DFT results

Compound  Space group  Case  Theory  Remark  Result
amorphous indium-gallium oxide (1:1 In:Ga)  -  In atom (neighbours O at 2.10, 2.12, 2.18, 2.24, 2.26 and 2.44 Å; nearest metal Ga at 3.06 Å; 4.8 Å from the defect) at an O vacancy holding one H (charge 0; as H on metal; the missing O was bonded to 1 In and 2 Ga; nearest metals In at 1.6 Å, Ga at 2.0 Å, Ga at 2.7 Å, Ga at 3.5 Å and In at 3.7 Å)  HSE06 on r²SCAN geometries  not checked against measurements; a learned potential made the glass; this method's Ga and In couplings were 30 to 70% too small in two measured radicals; the isotropic part lacks core polarization; this form is never the stable one in HSE06  isotropic ¹¹⁵In HFCC 43.0 MHz; principal hyperfine parameter Aii of ¹¹⁵In (smallest in magnitude) 40.4 MHz; A_mid(¹¹⁵In) (hyperfine principal value of intermediate magnitude) 41.1 MHz; principal ¹¹⁵In hyperfine coupling constant of greatest magnitude 47.6 MHz
CuAu-I ordered In₀.₅Ga₀.₅As  P-4m2  substitutional iridium on the gallium site (Ir_Ga), total spin moment of 0 μB in the +2 charge state and 1 μB in the +1 charge state  HISS  such values missed their lab check  vertical PL energy, conduction band electron captured by the defect at q = +2 0.71 eV; vertical valence-band-to-defect transition energy, initial charge +2 0.23 eV
gaseous WCl5(NCMe)  -  name: (acetonitrile)pentachlorotungsten  ωB97M-V without VV10//ωB97X-D3(BJ)  -  total dipole moment 8.56 D
vitreous Al₂O₃  -  reaction Al-O + HBr → Al-Br + H-O of one molecule with one Al-O bond, scission of a representative 1.74 Å bond, with 4 O around the attacked aluminum and 3 Al around the leaving oxygen, whose other bonds lie 114° and 116° from it  r²SCAN+rVV10  this method missed its lab check on reaction energies; a learned potential made the glass; other bonds change too; the search is unsure in glasses with a metal; the attacked bond doesn't fully break  ΔrE relative to the infinitely separated molecule and glass, negative if exoergic 1.12 eV
AlMe3 adsorbed on bare Ge(100), with buckled dimers (p(2×2))  -  molecularly adsorbed at 0.78 per nm²  rev-vdW-DF2//r²SCAN+rVV10  the same calculation in r2SCAN+rVV10 missed its lab check; counts from the monomer, though the vapour can be largely dimers; at best metastable, as a reacted form is lower in r2SCAN+rVV10  adsorption energy (negative if bound) -0.58 eV
low-density a-InGaZnO₄ (ρ = 4.75 g/cm³)  -  Zn atom (neighbours O at 1.86, 1.87 and 1.94 Å; nearest metal Zn at 3.07 Å; 2.03 Å from the defect) at an O vacancy (charge +2; the missing O was bonded to 1 In and 3 Zn; nearest metals In at 2.0 Å, Zn at 2.0 Å, Zn at 2.3 Å, Zn at 3.1 Å and Zn at 3.2 Å)  r²SCAN  not checked against measurements; a learned potential made the glass; without the cell's charged background, about 0.2 eV higher per unit of positive charge; with the core hole its sign may differ  Zn 1s XPS binding energy shift (initial-state approximation) referenced to the mean of all Zn sites in the defect-free film 0.93 eV; Zn 1s binding energy shift without final-state effects, relative to the same atom in the absence of the defect 1.33 eV
AuCu3-type YPt₃  -  r2SCAN-relaxed structure  r²SCAN  -  ⟨vF⟩ 5.63 ×10⁵ m/s
scission of surface-bound C₂H₂ to 2 surface CH on the silicon-terminated (112) facet of tetragonal WSi₂  -  -  r²SCAN+rVV10//rev-vdW-DF2  the same calculation in rev-vdW-DF2 missed its lab check; the surface itself rearranges  forward barrier Ea,fwd, referenced to the adsorbed reactant 1.05 eV; TS energy vs. gas-phase reactant -1.51 eV
amorphous Si₂N₂O surface terminated with 1.7 NH₂, 3.4 OH and 3.4 NH groups per nm²  -  reaction N-H* + PH2(tBu) → N-PH2* + isobutane (PH2(tBu) = (tert-butyl)phosphine), 1.18 nm² surface unit cell  optB88-vdW//r²SCAN+rVV10  r2SCAN+rVV10 missed its lab check on barriers; its edge-sharing tetrahedra may be unusually reactive; one patch of a glass that a learned potential made; the slab has a lower form  reaction barrier from the adsorbed state 3.06 eV; ETS − E(separated reactants) 2.41 eV
gaseous Sn(allyl)2  -  name: bis(allyl)tin  ωB97M-V//ωB97X-D3(BJ)  -  C 2p AO contribution to the ionized MO (vertical ionization) 53 %; Sn 5p AO contribution to the ionized MO (vertical ionization) 29 %; Sn 5s AO contribution to the ionized MO (vertical ionization) 11 %; r_rms (ionized orbital, vertical ionization) 2.4 angstrom
HN(CH₃)₂ on the (111) surface of molybdenum  -  -  rev-vdW-DF2  this method missed its lab check  adsorption energy E_ads (negative = bound) -1.31 eV; formation energy relative to CH₄(g), NH₃(g) and H₂(g) 0.58 eV
amorphous-phase In₂O₃  -  In atom (bonded to 5 O; 3.82 Å from the defect) at an O vacancy holding one H (charge +1; as H on metal; the missing O was bonded to 3 In; nearest metals In at 2.2 Å, In at 2.2 Å, In at 2.3 Å, In at 3.8 Å and In at 3.8 Å)  r²SCAN  such values missed their lab check, which had only other elements; a learned potential made the glass; the sign means little, as η is near 1  quadrupole coupling constant C_Q of ¹¹⁵In -176 MHz; asymmetry ηQ of the quadrupole coupling tensor 0.93
cubic Cu  Fm-3m  [111] compression with full transverse and shear relaxation  r²SCAN  -  stiffness of the softest long-wavelength acoustic mode at 8% compressive strain 14.9 GPa; stiffness of the softest long-wavelength acoustic mode at 12% compressive strain 1.4 GPa
amorphous In-Ga-Zn oxide (In:Ga:Zn = 3:1:1)  -  In atom (neighbours O at 2.04, 2.21, 2.21, 2.23 and 2.29 Å; H at 1.90 Å; nearest metal In at 3.02 Å; 1.9 Å from the defect) at an O vacancy holding one H (charge 0; as H on metal; the missing O was bonded to 3 In; nearest metals In at 1.9 Å, In at 2.1 Å, In at 2.5 Å, Zn at 2.6 Å and In at 3.6 Å)  r²SCAN  a learned potential made the glass; this form is never the stable one in HSE06  s-like net spin within the atom's PAW radius 0.006 electrons; p-orbital spin population in the atom's PAW sphere 0.009 electrons; atomic d spin population ρd within the PAW radius 0.004 electrons
single H atom bound to the Al/Ni-terminated NiAl(110) slab already bearing 10.7 O adatoms per nm²  -  0.94 nm² surface supercell  rev-vdW-DF2  the surface itself rearranges  minimum bond length from adsorbed-species hydrogen to surface nickel 1.63 angstrom
a (111) superlattice of perovskite SrTiO3 and BaZrO3  -  3 and 1 cation planes in turn, stress-free, space group R3, pseudocubic axes a ≤ b ≤ c, single domain at 0 K and fixed strain  r²SCAN+rVV10 with PBEsol's Born charges and ε∞  this method missed its lab check; functionals disagree on how polar it is; the cell is polar, so this may be a frozen ferroelectric's response; omits the quantum motion that keeps real SrTiO3 non-polar  lowest principal value of the static dielectric constant κ 214; intermediate principal component of the diagonalized static dielectric tensor 580; largest principal component of the total (electronic + ionic) static dielectric tensor 660
amorphous-phase Ga₂O₃  -  O atom (bonded to 3 Ga; 2.30 Å from the defect) at an O vacancy holding one H (charge -1; as H on metal; the missing O was bonded to 3 Ga; nearest metals Ga at 1.8 Å, Ga at 1.9 Å, Ga at 2.4 Å, Ga at 3.3 Å and Ga at 3.6 Å)  LAK on r²SCAN geometries  such values missed their lab check; a learned potential made the glass; metals trap two of the electrons, and in HSE06 such forms are almost never as stable as charge +1  electric quadrupole coupling constant C_Q of the O-17 nucleus 5.73 MHz
vacant O site near the boundary between non-crystalline HfO₂ and non-crystalline InGaZn₄O₇  -  0.8 Å into the amorphous HfO2 from interface 2, total charge +2, reaction: H in the O vacancy + H on a nearby anion → the vacancy + H2  HISS  one path at one site in one model; the reactants have a lower arrangement; not checked against measurements  forward barrier height 0.28 eV
tungsten (110) surface, bare before adsorption, with 1.2 × 10¹⁴ O atoms/cm² adsorbed  -  reaction 1/2 O2(g) → O(surface), surface unit cell of 0.85 nm²  r²SCAN+rVV10  this method missed its lab check  average reaction energy from zero to this coverage -4.49 eV
hexagonal SrPd₅  P6/mmm  r2SCAN-relaxed structure  HSE06 + Boltzmann transport with a constant relaxation time  the same calculation in r2SCAN missed its lab check on Hall coefficients for a constant mean free path; the mean Hall coefficient's sign depends on the scattering that is assumed  ordinary low-field Hall coefficient RH for B ∥ a at 295 K (negative for electrons) -1.90 ×10⁻¹⁰ m³/C; low-field ordinary Hall coefficient RH at 295 K for B ∥ c 0.969 ×10⁻¹⁰ m³/C; ordinary Hall coefficient R0 in the weak-field limit at 295 K, averaged over directions (negative for electron-like carriers) -0.946 ×10⁻¹⁰ m³/C
the gas-phase reaction SiCl3(NiPr2) → SiHCl3 + iPrN=CMe2  -  -  PBE0-D3(BJ)  not checked against measurements  ΔH^‡(298 K), single step 262.2 kJ/mol; one-step entropy change on activation at 298 K and 1 bar -5 J/(mol K)
Sc-doped polar orthorhombic Hf₀.₅Zr₀.₅O₂ (Pca2₁) with Sc on 6.25% of cation sites and charge-compensating vacancies on 1.56% of O sites  -  (111)-oriented film at +2% epitaxial strain, biaxial, one Hf₁₅Zr₁₅Sc₂O₆₃ special quasirandom structure, uniform switching through the t-phase  GGA-PBEsol  not checked against measurements  ferroelectric switching energy barrier 33.8 meV per formula unit; energy difference between the reversed and initial states at fixed dopant positions 6.5 meV per formula unit; spontaneous polarisation along c, taken as half the switched charge 45.5 μC cm⁻²
gas-phase reaction SiMe2(OMe)2 + H2O → SiMe(OH)(OMe)2 + CH4  -  -  transition-state theory on ωB97M(2)//PBE0-D3(BJ)  not checked against measurements; the barrier from the reactants' complex may be much higher  common logarithm of the pseudo-unimolecular rate constant in s⁻¹ at 200 °C with the co-reactant at 100 Pa -18.5; common logarithm of the pseudo-unimolecular rate constant in s⁻¹ at 300 °C with the co-reactant at 100 Pa -15.0; common logarithm of the pseudo-unimolecular rate constant in s⁻¹ at 400 °C with the co-reactant at 100 Pa -12.5
Zr2NiP  P21/m  r2SCAN structure, axes b < a < c  HSE06 + Boltzmann transport with a constant relaxation time  the same calculation in r2SCAN missed its lab check on Hall coefficients for a constant mean free path; so anisotropic that a polycrystal's value can lie far from the mean  ordinary Hall coefficient R0 in the weak-field limit at 295 K, averaged over directions (negative for electron-like carriers) 0.115 ×10⁻¹⁰ m³/C